Simulation summary

[r2SCAN] RuPdGe2 in P4/mmm: electronic DOS in a window of about ±0.2 eV centered on the Fermi energy = 0.433 states/eV per atom, average Fermi velocity = 5.488 10⁵ m/s, unscreened plasma energy averaged over polarisation directions = 5.518 eV, intraband plasma frequency ω_p (E ∥ ab) = 5.450 eV, ħω_p,c = 5.652 eV, direction-averaged ρλ = 11.71 10⁻¹⁶ Ω m²
[LDA] MoVSe4 in P-6m2, on the lattice of MoVS4: electronic DOS in a window of about ±0.2 eV centered on the Fermi energy = 0.545 states/eV per atom, maximum site-projected spin moment = 0.000 Bohr magnetons
[HSE06] Sn2Si3C4Ge in P3m1, +0.5% strain applied along the [11-20] axis: electronic DOS in a window of about ±0.2 eV centered on the Fermi energy = 0.080 states/eV per atom, strain energy E_s = 0.300 meV per atom, uniaxial stress (+ tensile, − compressive) = 1.070 GPa
[HSE06] Pt2AgCu3 in P4/mmm: electronic DOS in a window of about ±0.2 eV centered on the Fermi energy = 0.275 states/eV per atom
[r2SCAN+rVV10] CrGa2S4 in P-3m1, +1.5% biaxial strain in the (0001) plane: electronic DOS in a window of about ±0.2 eV centered on the Fermi energy = 0.530 states/eV per atom, spin polarization around the Fermi energy = 75.69 %, maximum site-projected spin moment = 3.519 Bohr magnetons, strain energy E_s = 3.529 meV per atom, average in-plane normal stress (+ tensile, − compressive) = 1.802 GPa
[HSE06] MnFe5 in F-43m, at 5 GPa (remark: doubtful: the run may have ended in a false, metastable or unconverged electronic or spin state): electronic DOS in a window of about ±0.2 eV centered on the Fermi energy = 0.775 states/eV per atom, spin polarization around the Fermi energy = -74.10 %
[HSE06] TiRhAl5 in P4/mmm: electronic DOS in a window of about ±0.2 eV centered on the Fermi energy = 0.283 states/eV per atom, shear modulus (VRH average) = 72.95 GPa, Hill Young's modulus E_H = 183.2 GPa, elastic tensor component C11 = 233.7 GPa, elastic tensor component C12 = 58.47 GPa, elastic tensor component C13 = 75.24 GPa
[r2SCAN] MnP-type PtGe in Pnma, -3% biaxial strain in the (001) plane: electronic DOS in a window of about ±0.2 eV centered on the Fermi energy = 0.282 states/eV per atom, strain energy E_s = 23.14 meV per atom, average in-plane normal stress (+ tensile, − compressive) = -7.443 GPa
[PBEsol+SOC] Ba2RuRhGe2 in P-4m2: electronic DOS in a window of about ±0.2 eV centered on the Fermi energy = 0.587 states/eV per atom
[AM05] Zr3HfCN3 in I4mm: electronic DOS in a window of about ±0.2 eV centered on the Fermi energy = 0.277 states/eV per atom
[HSE06] WMoRhPt in Pmmm: electronic DOS in a window of about ±0.2 eV centered on the Fermi energy = 0.459 states/eV per atom, average Fermi velocity = 5.950 10⁵ m/s, shear modulus (VRH average) = 181.1 GPa, Hill Young's modulus E_H = 457.3 GPa, Hill-averaged Poisson ratio = 0.263, longitudinal wave speed c_L in a polycrystal = 5.865 km s⁻¹
[OFR2] In7Sn2 in P-31m, -0.8% biaxial strain in the (11-20) plane (remark: doubtful): electronic DOS in a window of about ±0.2 eV centered on the Fermi energy = 0.450 states/eV per atom
[vdW-DF-cx] SrLaAg2Ga2 in P-3m1: electronic DOS in a window of about ±0.2 eV centered on the Fermi energy = 0.804 states/eV per atom
[r2SCAN] TiMoSi3C5 in P3m1, +1% biaxial strain parallel to (0001): electronic DOS in a window of about ±0.2 eV centered on the Fermi energy = 0.300 states/eV per atom, strain energy E_s = 3.173 meV per atom, average in-plane normal stress (+ tensile, − compressive) = 4.443 GPa
[PBEsol+SOC] TlCoF6 in R-3: electronic DOS in a window of about ±0.2 eV centered on the Fermi energy = 0.714 states/eV per atom, maximum site-projected spin moment = 3.062 Bohr magnetons, largest absolute orbital contribution to an atom's magnetic moment = 0.230 Bohr magnetons
[HSE06] PdFeOTe in P4/nmm, external pressure of 4.5 GPa: electronic DOS in a window of about ±0.2 eV centered on the Fermi energy = 0.315 states/eV per atom, spin polarization around the Fermi energy = 2.30 %, maximum site-projected spin moment = 3.693 Bohr magnetons
[OFR2] YCoSi in P4/nmm: electronic DOS in a window of about ±0.2 eV centered on the Fermi energy = 0.703 states/eV per atom, spin polarization around the Fermi energy = 21.53 %, maximum site-projected spin moment = 0.115 Bohr magnetons
[WC] PdPtH6 in R-3: electronic DOS in a window of about ±0.2 eV centered on the Fermi energy = 0.134 states/eV per atom
[PBEsol+SOC] WRh2Cu in I4/mmm: electronic DOS in a window of about ±0.2 eV centered on the Fermi energy = 0.457 states/eV per atom
[HSEsol+SOC] TiAuZn2 in Fm-3m: electronic DOS in a window of about ±0.2 eV centered on the Fermi energy = 0.554 states/eV per atom, average Fermi velocity = 3.730 10⁵ m/s
[LAK] Ti2MoCr in Fm-3m (remark: not the ground state): electronic DOS in a window of about ±0.2 eV centered on the Fermi energy = 0.786 states/eV per atom, average Fermi velocity = 3.300 10⁵ m/s, spin polarization around the Fermi energy = -46.62 %, maximum site-projected spin moment = 3.276 Bohr magnetons
[MS2] Nb3Cu in Pm-3n: electronic DOS in a window of about ±0.2 eV centered on the Fermi energy = 1.327 states/eV per atom
[r2SCAN] NiPtCu8 in P4/m, +1.6% biaxial strain parallel to (001) (remark: doubtful): electronic DOS in a window of about ±0.2 eV centered on the Fermi energy = 0.419 states/eV per atom
[HSE06] Mg3RhCd2 in P4/mmm: electronic DOS in a window of about ±0.2 eV centered on the Fermi energy = 0.217 states/eV per atom
[MS2] TiV3In2C2 in P3m1: electronic DOS in a window of about ±0.2 eV centered on the Fermi energy = 0.615 states/eV per atom
[r2SCAN] PtSbSe in Pmn21: electronic DOS in a window of about ±0.2 eV centered on the Fermi energy = 0.483 states/eV per atom, unscreened plasma energy averaged over polarisation directions = 4.301 eV, direction-averaged ρλ = 15.94 10⁻¹⁶ Ω m²
[WC] In2AlP3 in P-3m1, -1% biaxial strain parallel to (0001): electronic DOS in a window of about ±0.2 eV centered on the Fermi energy = 0.488 states/eV per atom
[r2SCAN+SOC] NbAuAg in Cmme: electronic DOS in a window of about ±0.2 eV centered on the Fermi energy = 0.369 states/eV per atom
[optB86b-vdW] Ti2Zn2NiCuAl2 in P-4m2: electronic DOS in a window of about ±0.2 eV centered on the Fermi energy = 0.513 states/eV per atom
[BLYP] La2PtSi3 in Imm2: electronic DOS in a window of about ±0.2 eV centered on the Fermi energy = 0.428 states/eV per atom
[r2SCAN+SOC] molybdenum diarsenide in C2/m, +4.5% [001]/[010] shear strain: electronic DOS in a window of about ±0.2 eV centered on the Fermi energy = 0.316 states/eV per atom
[HSE06] Ba2LuZrO6 in C2/m: electronic DOS in a window of about ±0.2 eV centered on the Fermi energy = 0.793 states/eV per atom